1. cubic Laves phase HfZn2, neutral Zn-site vacancy, cell size N_atoms = 24: r2SCAN meta-GGA (remark: doubtful) DOS within ~0.4 eV of E_F 0.887 states/eV per atom
2. Mo3WTe8, atomically thin sheet: rSCAN DOS within ~0.4 eV of E_F 0.221 states/eV per atom
3. TaSiC2 (P63mc): r2SCAN meta-GGA DOS within ~0.4 eV of E_F 0.321 states/eV per atom
4. FeB-type hafnium monosilicide: rev-vdW-DF2 DOS within ~0.4 eV of E_F 0.280 states/eV per atom
5. Heusler Co2FeSi: DFT (PBE) (remark: doubtful) DOS within ~0.4 eV of E_F 0.722 states/eV per atom, spin polarization near the Fermi level -45.74 %
6. TaNb3N4 (P-6m2, hexagonal), O incorporated on the N sublattice (next to 6 Nb), dopant: O, 25%: DFT-LDA DOS within ~0.4 eV of E_F 0.365 states/eV per atom
7. antiperovskite Sc3InN (Pm-3m), Pb substituting for In, 12.5% Pb: DFT (PBE) DOS within ~0.4 eV of E_F 0.493 states/eV per atom
8. CuPt-ordered Ga2AsSb, Sn incorporated on the Sb sublattice, sublattice concentration 1/7: DFT (PBEsol) DOS within ~0.4 eV of E_F 0.126 states/eV per atom
9. ZrTi5N6 (C2/m, monoclinic), neutral N-site vacancy (next to 5 Ti and 1 Zr), cell size N_atoms = 36: DFT (PBEsol) DOS within ~0.4 eV of E_F 0.401 states/eV per atom
10. FePdSn4 (I422, tetragonal): DFT (PBE) DOS within ~0.4 eV of E_F 0.577 states/eV per atom, spin polarization near the Fermi level -24.93 %, largest local magnetic moment (spin contribution) 1.470 μ_B
11. IrNiGe2 (Pmn21), (100) surface, 3.6 Å film: DFT (PBEsol) DOS within ~0.4 eV of E_F 0.707 states/eV per atom
12. cubic zirconium(III) nitride: DFT (PBEsol) DOS within ~0.4 eV of E_F 0.309 states/eV per atom